First-principles data

## SrCaMnS3 (Pnma)
DFT-r2SCAN results
m*_DOS (electrons): 0.74 m0
conduction-band effective DOS at 300 K: 1.6e+19 cm^-3
E(next same-spin CB) − E(lowest CB): 0.05 eV
hole effective mass mp*: 5.3 m0
valence-band density-of-states effective mass: 4.0 m0
VB effective density of states at 300 K: 2e+20 cm^-3

## monoclinic HgI5KSr (C2/c)
r²SCAN+rVV10 results
mean Bader charge on potassium atoms: 0.86 e
mean Bader charge on strontium atoms: 1.54 e
mean Bader charge on mercury atoms: 0.47 e
mean Bader charge on iodine atoms: -0.57 e

## orthorhombic B4Mo3Ta3 (Amm2)
DFT-r2SCAN results
ε1 at 633 nm: 4.4
imaginary part of the dielectric constant at a wavelength of 633 nm: 23

## Cs4PuO5 (I4)
r²SCAN+U results
E above hull: 11 meV atom⁻¹
crystallographic density Dx: 5.85 g/cm³

## tetragonal CuHf2Sb3 (P-4m2)
DFT-r2SCAN results
bulk modulus B: 102 GPa

## tetragonal BaInMg2Si (I4mm)
DFT-r2SCAN results
rigidity modulus: 34.5 GPa
Young's modulus E: 82.2 GPa
Poisson's ratio: 0.19
crystallographic density Dx: 4.08 g/cm³
bulk modulus: 44.3 GPa
universal elastic anisotropy (AU): 0.26

## tetragonal CGd2Ge2Sc2 (I4/mmm)
DFT-r2SCAN results
dNN(Sc–C): 2.20 Å
dNN(Gd–C): 2.52 Å
dNN(Sc–Ge): 2.98 Å

## hexagonal CrCuMg14 (P-6m2)
DFT-r2SCAN results
volume per atom: 21.0 A^3/atom

## monoclinic Ag3Ba3In8 (C2/m)
DFT-r2SCAN results
Ba 5p PDOS per atom integrated over occupied states: 5.9
centre of gravity of the occupied Ba 5p states with respect to the Fermi energy: -13.83 eV
Ag 4d PDOS per atom integrated over occupied states: 9.8
centre of gravity of the occupied Ag 4d states with respect to the Fermi energy: -4.95 eV
In 5s PDOS per atom integrated over occupied states: 1.3
centre of gravity of the occupied In 5s states with respect to the Fermi energy: -5.29 eV

## orthorhombic DyGe2Ni (Cmcm)
DFT-r2SCAN results
dNN(Ni–Ge): 2.28 Å
dNN(Dy–Ge): 3.10 Å

## Ga2V3O8 (C2/c)
r²SCAN+U shifted to the HSE06 gap results
computed absorption onset energy minus bandgap: 0.16 eV
photon energy at which the direct absorption coefficient reaches 10 μm⁻¹: 2.23 eV
absorption coefficient at 589 nm from direct transitions: 4.6 per μm
ideal solar cell efficiency η (thickness L = 0.5 μm, direct absorption): 20.2 %

## VFe2Zn (Fm-3m)
DFT-r2SCAN results
density of states at the Fermi level: 1.25 per eV per atom